{"formula": "bare W(110) slab", "case": "bis(ethylbenzene)molybdenum adsorbed on a full inhibitor layer of aniline (bound by aniline → C6H6N* + ½ H2; 2.7 per nm²), less one molecule per cell,, at a gas pressure of 10 Pa, in a 1.48 nm² simulation cell", "xc": "transition-state theory on optB88-vdW//r²SCAN+rVV10", "remark": "not checked against measurements; a structure isn't fully relaxed; crowded by its periodic images; with estimated vibrations", "log10 of the equilibrium fractional coverage by the intact molecule, ignoring reactions (250 °C)": -3.9}
{"formula": "bare Ru(10-10)", "case": "tetrakis(dimethylamido)hafnium adsorbed on a full inhibitor layer of (dimethylamino)trimethylsilane (bound by SiMe3(NMe2) → SiC5H14N* + ½ H2; 2.2 per nm²), 0.92 nm² cell, gas at 10 Pa", "xc": "transition-state theory on optB88-vdW//r²SCAN+rVV10", "remark": "not checked against measurements; crowded by its periodic images; its electronic state is in doubt; r2SCAN+rVV10's magnetism here may be an artefact; the inhibitors move aside, over an unknown barrier; with estimated vibrations", "log10 of the equilibrium fractional coverage by the intact molecule, ignoring reactions (250 °C)": -2.6}
{"formula": "bare (100) face of TiN", "case": "bis(ethylcyclopentadienyl)ruthenium adsorbed on a full inhibitor layer of 2,2,6,6-tetramethyl-3,5-heptanedione (enol) (bound by Hthd → C11H19O2* + ½ H2; 1.7 per nm²), less one molecule per cell,, at a gas pressure of 10 Pa, in a 1.78 nm² simulation cell", "xc": "transition-state theory on r²SCAN+rVV10", "remark": "not checked against measurements; with estimated vibrations", "log10 of the equilibrium fractional coverage by the intact molecule, ignoring reactions (250 °C)": -1.8}
{"formula": "a-HfO₂ (6.7 OH/nm²)", "case": "tetrakis(dimethylamido)hafnium adsorbed on a full inhibitor layer of 1-hexyne (bound by BuCCH + OH* → C6H9* + H2O; 5.0 per nm²), less one molecule per cell,, at a gas pressure of 10 Pa, in a 1.19 nm² simulation cell", "xc": "transition-state theory on r²SCAN+rVV10", "remark": "not checked against measurements; one patch of a glass that a learned potential made; with estimated vibrations", "log10 of the equilibrium fractional coverage by the intact molecule, ignoring reactions (250 °C)": -8.1}